DFT (PBEsol) predicts that ordered Ba0.5Sr0.5Bi3 in P4/mmm, tetragonal has a formation enthalpy of -0.50 eV/atom.

DFT (PBEsol) predicts that the Au4Ag(001) surface in C2/m, monoclinic (slab thickness = 18.4 Å) has an E_vac − E_F of 5.06 eV.

DFT (PBE) gives a tantalum substitutional on tungsten in TiWCN in P3m1, trigonal (x_Ta = 11.1%) a lattice parameter along the a axis of 2.925 angstrom, a lattice parameter c of 5.610 angstrom, an avg. dopant–NN distance (6 neighbors) of 2.203 angstrom and a lattice volume change on a per-atom basis of 0.538 %.

LAK predicts that the ordered Cd0.5Hg0.5Te(11-20) surface in R3m, rhombohedral (slab thickness = 9.2 Å) has an ionisation energy of 5.20 eV.

DFT (PBEsol) gives ordered Ga0.4Al0.6Sb in Imm2, orthorhombic a formation enthalpy of -0.11 eV/atom.

DFT (PBE) predicts that Hf2SnGeO8 in Immm, orthorhombic has a longitudinal wave velocity of the polycrystalline aggregate of 6.457 km/s, a polycrystalline shear wave velocity of 3.539 km/s and a θ_D from the mean sound velocity of 513.7 K.

PET-OMAD-S (machine-learned potential) predicts that PbSnS2 in R-3m, rhombohedral has a volume of 24.6 Å³/atom.

LAK gives a neutral Zr-on-V antisite in C15 ZrV2 in Fd-3m (24-atom cell) a N(E) within ~0.4 eV of E_F of 1.653 states/eV per atom.

SevenNet-0+D3(BJ) (machine-learned potential) gives a neutral selenium antisite on the tungsten site (next to 6 S) in W2Mo2S7Se in Cm, monoclinic (24 atoms per supercell, pure elements as reference) a formation energy of 4.24 eV.

LAK predicts that HfTaRu2O8 in C2/m, monoclinic has a computed E_g of 0.00 eV.

PBE0@PBE predicts that the ordered Hf0.5Zr0.5O2(100) surface in Pmmn, orthorhombic (slab thickness = 3.6 Å) has a computed E_g of 6.24 eV.

DFT (PBEsol) gives a neutral Y vacancy in C14 Mg2Y in P63/mmc (36-atom cell, Y-rich) a formation energy of 1.83 eV.